First-principles data

1. ordered Ba0.5Sr0.5Hf0.5Ti0.5O3 (P4/mmm, no. 123): r2SCAN meta-GGA (remark: doubtful: it includes the strain energy of another functional's geometry) energy relative to the P42/mmc order -6.133 meV/atom